Computed values

We ran ωB97X-D3(BJ) on gaseous MoO2(NH2)(iPr-amd)⁻ (doublet, anion of: amido(N,N'-diisopropylacetamidinato)dioxomolybdenum) and found that its Hirshfeld spin population on the amido ligand is 0.06 and its Hirshfeld spin population on the N,N'-diisopropylacetamidinato ligand is 0.09. When Ag on Ti's site in rutile TiO2 (P42/mnm) (charge 0, spin 1/2, about D2h symmetry, nucleus: O with 2 Ti at 1.89 to 1.90 Å and 1 Ag at 2.09 Å, 2.09 Å from the atom with the most spin, mean of 2 alike) is calculated with DFT-HSE06 (remark: this charge is never the stable one), the principal ¹⁷O hyperfine value (smallest in size) is -64.5 MHz, the principal ¹⁷O hyperfine value (middle in size) is -65.6 MHz, the principal ¹⁷O hyperfine value (largest in size) is -145 MHz and the core-polarization part of the isotropic ¹⁷O hyperfine coupling is 22.6 MHz. When Ir on Al's site in GaAlSb2 (P-4m2) (an ordered alloy) is calculated with DFT-HSE06 (remark: spin-orbit coupling matters here, and is left out; less sure for a partly filled d or f shell; a charge may not be stable), the transition level above valence band (-1/-2) is 1.05 eV and the transition level below conduction band (-1/-2) is 0.04 eV. When a Si atom (in SiH; bonded to H, and to 4 Cu of the surface) of the adsorbed product of the step SiH2* → SiH* + H* (earlier: SiH4 dissociates at its bond to H, then the fragment gives H to the face) on pristine copper (111) substrate (coverage 1.14 × 10¹⁴ cm⁻²) is calculated with r²SCAN+rVV10 (remark: the product may have lower forms), the bond length Si-H is 1.49 Å, the shortest bond length Si-Cu (to the surface) is 2.19 Å, the longest bond length Si-Cu (to the surface) is 2.65 Å and the height above the adsorbate-free surface's top heavy atom is 1.6 Å. We ran DFT-HSE06 on the Si_{Zr}-La_{Zr} complex in monoclinic ZrO₂ (P2₁/c) (charge 0, spin 1/2, about C1 symmetry, nucleus: Zr with 7 O at 2.08 to 2.27 Å, 2.27 Å from the atom with the most spin) (remark: a lower, rearranged state exists; the isotropic part lacks core polarization) and found that its axial ⁹¹Zr hyperfine coupling b (A∥ = a + 2b) is -0.39 MHz. We ran RPBE//rev-vdW-DF2 on the reaction Zr(CH3CH(CH2)CH3)Cl3* → ZrCl3* + CH3CH(CH2)CH3* on Al-terminated D023-ZrAl3(110) and found that its activation barrier from the adsorbed reactant is 0.39 eV. When Cu(P(CH3)3)(acac) adsorbed on Al-terminated θ-CuAl2(001) precovered with 2.7 CH3CH(CH2)CH3 per nm² (1.83 nm² cell, acac: acetylacetonate) is calculated with rev-vdW-DF2 (remark: this method missed its lab check on clean surfaces; the surface itself rearranges; a bond is so stretched that an adsorbate may be little more than its pieces; the layer rearranges into a higher form than its reference, and a lower one may exist; an adsorbed state may be short-lived; it may split as it lands; the search may have missed a lower arrangement of the layer), the adsorption energy (negative if bound) is -3.65 eV and the change in adsorption energy from the clean surface (positive if weaker) is 0.07 eV. We ran transition-state theory on r²SCAN+rVV10 on an isolated Al adatom at the B-type step (triangular microfacet) on Mg(0001) (remark: this method missed its lab check on barriers; the adatom is metastable, as it's lower once it enters or rearranges the surface; only a scale, as the barrier is under 3 kT) and found that its rate per path of hopping on the terrace (25 °C) is 1.2e+12 s⁻¹, its rate per path of hopping on the terrace (100 °C) is 1.3e+12 s⁻¹, its rate per path of hopping on the terrace (250 °C) is 1.5e+12 s⁻¹ and its rate per path of hopping on the terrace (400 °C) is 1.6e+12 s⁻¹. We ran DFT-HSE06 on an In_{Hf} center in ferroelectric orthorhombic HfO₂ (charge +1, spin 1, about C1 symmetry, nucleus: O with 2 Hf at 2.03 to 2.14 Å, 1 O at 2.34 Å and 1 In at 2.44 Å, 2.97 Å from the atom with the most spin) (remark: a lower, rearranged state exists; the electron may be partly the host's own) and found that its principal ¹⁷O hyperfine value (smallest in size) is 19.8 MHz, its principal ¹⁷O hyperfine value (middle in size) is 21.2 MHz, its principal ¹⁷O hyperfine value (largest in size) is -105 MHz and its core-polarization part of the isotropic ¹⁷O hyperfine coupling is 36.0 MHz. When the Hᵢ-Hᵢ complex in cubic BN (F-43m) (charge 0, C3v symmetry, local vibrational mode: the 3rd highest of 3, a bend or wag of H across its bond to B, 2-fold degenerate) is calculated with PBEsol at r²SCAN's lattice, the harmonic wavenumber is 1829 cm-1. We ran DFT-PBEsol on the band of the antisymmetric deformation of CH3 bonded to O (2 modes per cell) at the reacting site after the step O-H* + Hf(MeCp)2Me(OMe) → O-Hf(MeCp)Me(OMe)* + MeCpH on α-cristobalite SiO₂(101) surface with 4.9 single silanol groups per nm² (cell area 1.6 nm²) (remark: not checked against measurements; the product may have lower forms; rough, from few k-points) and found that its infrared intensity (per cell, summed over both in-plane directions) is 10 km/mol. When an O atom (bonded to 1 Ga and 2 Zn; 3.54 Å from the defect) at interstitial H (charge +1; as a hydroxyl; nearest metals Zn at 2.3 Å, In at 2.4 Å, In at 2.6 Å, In at 2.7 Å and In at 3.5 Å) in amorphous In-Ga-Zn oxide (In:Ga:Zn = 3:2:1) is calculated with DFT-r2SCAN (remark: such values missed their lab check; a learned potential made the glass), the quadrupole coupling C_Q of ¹⁷O is -4.56 MHz and the field-gradient asymmetry η is 0.81. When the aqueous oxidation of the Si-Si bond of SiF3-SiH2CH3 (a cluster model of carbon-doped silicon) by H2O2 (with 3 extra water molecules treated explicitly, 1 mol L⁻¹ etchant, oxidation via a multistep mechanism) is calculated with B3LYP-D4/C-PCM (remark: this method missed its lab check), the Gibbs energy rise at 25 °C (between the two points that set ωB97M-V's barrier) is 56.0 kJ/mol. When MoO₂I₂(ads) → MoO₂I(ads) + I(ads) on Mo(110) at an Al precoverage of 14.3 nm⁻² (surface cell area 1.12 nm²) is calculated with harmonic transition-state theory on r²SCAN+rVV10//rev-vdW-DF2 (remark: the same calculation in rev-vdW-DF2 missed its lab check on clean surfaces' barriers; it may split as it lands; may be too fast, as any rise to the separated fragments isn't counted), the log10 of the forward rate constant in s⁻¹ (200 °C) is 6.6, the log10 of the forward rate constant in s⁻¹ (300 °C) is 7.5 and the log10 of the forward rate constant in s⁻¹ (400 °C) is 8.2. We ran LAK on r²SCAN geometries on an O atom (bonded to 3 In and 1 Zn; 3.75 Å from the defect) at an O vacancy with one H 6.0 Å away (charge -1; as H on metal; the missing O was bonded to 1 In and 2 Ga; the metals nearest to the vacant site are In at 2.0 Å, Zn at 2.3 Å, Ga at 2.5 Å, Ga at 3.0 Å and In at 3.1 Å) in amorphous In-Ga-Zn oxide (In:Ga:Zn = 2:3:1) (remark: such values missed their lab check; a learned potential made the glass; it may ionize in a larger cell; metals trap two of the electrons, and in HSE06 such forms are almost never as stable as charge +1) and found that its quadrupole coupling C_Q of ¹⁷O is -2.45 MHz. When H diffusion toward the bulk at the Si-terminated ZrSi₂(021) surface (axis convention c < a < b, 1.6 atoms/nm² of H, most stable adsorption site to most stable site at depth ≤ 2.58 Å) is calculated with RPBE on rescaled rev-vdW-DF2 geometries (remark: not checked against measurements), the overall barrier (without zero-point energy) is 0.90 eV. When gaseous Mo((CH3)3CNH)((CH3)3CN)(N(CH3)2)2(NH2NH) is calculated with ωB97X-D3(BJ), the dipole moment is 1.40 D. We ran HSE06 on r²SCAN geometries on an O atom (bonded to 1 Ga and 2 Zn at 1.80 to 1.99 Å) in amorphous indium gallium zinc oxide with an atomic ratio of In:Ga:Zn = 1:3:6 (quenched structure 7, no defects) (remark: such values missed their lab check; a learned potential made the glass) and found that its quadrupole coupling C_Q of ¹⁷O is 3.77 MHz. When the V_{Si}-S_{C} complex in 4H-SiC (hk configuration, C(h) and Si(k) sites, total magnetic moment 2 μ_B for q = 0 and 1 μ_B for q = -1) is calculated with DFT-r2SCAN (remark: the spin is unsure; such values missed their lab check), the emission width at 0 K (electron capture at charge 0) is 0.30 eV and the emission width at 0 K (hole capture at charge -1) is 0.35 eV. We ran harmonic transition-state theory on optB88-vdW//rev-vdW-DF2 on Nb(CH₃)₃Cl₂(ads) → Nb(CH₃)₂Cl₂(ads) + CH₃(ads) on NbSi₂(10-12) (Si termination, Si precoverage 13.7 nm⁻²) (surface cell area 1.53 nm²) (remark: the same calculation in rev-vdW-DF2 missed its lab check on clean surfaces' barriers; the layer has a lower arrangement that the search missed; the barrier may be too high, as the path starts above the reactants' lowest state; may be too fast, as any rise to the separated fragments isn't counted) and found that its log10 of the reaction probability per collision from the gas (300 °C) is -4.4. We ran r²SCAN-D4/SMD//B3LYP-D4 on the aqueous cleavage of the Ge-O bond of Ge(OGeH3)2(OH)-OGeH3 (a cluster model of GeO2) by HF (3 further explicit waters, etchant at 1 mol/L, associative path) (remark: this method missed its lab check; the change with temperature is unreliable) and found that its log10 of the Eyring rate per bond in s⁻¹ (80 °C, 1 mol/L of etchant) is 6.1. When a surface N atom (bonded to 5 Ti, and to Si of the adsorbate; 0.1 Å above the adsorbate-free surface's top heavy atom) beside intact adsorbed SiF2 on clean TiN(100) (coverage 0.86 × 10¹⁴ cm⁻²) is calculated with PBEsol ΔSCF on r²SCAN+rVV10 geometries (remark: its lab check passed, but had no case like this), the core-level N 1s binding energy (from the Fermi level, calibrated to one measured line) is 397.46 eV and the core-level N 1s binding-energy shift (relative to the substrate's own line) is 0.02 eV. When an O atom (bonded to 3 Al at 1.75 to 1.85 Å; 3.1 Å from the defect's centre; 1.9 Å into the amorphous Al2O3 from the interface) at an As dangling bond (backed by two Ga and one As) (charge -1; 0.7 Å into the GaAs from the interface) in a stack of Al₂O₃ film on the As-terminated GaAs(001) substrate is calculated with r²SCAN ΔSCF on HSE06 geometries (remark: atoms' shifts narrowly missed their lab check; one small model of the interface), the core-level O 1s binding-energy shift (relative to the mean line inside the amorphous Al2O3 without the defect) is 0.02 eV. We ran rev-vdW-DF2 on COOH* on CH₃-precovered Ru(0001), 5.9 CH₃ nm⁻² (surface cell area 1.02 nm²) and found that its net Bader charge on the adsorbate is -0.47 e, its work function change on adsorption is 0.57 eV and its highest harmonic wavenumber of the adsorbate is 3540 cm-1.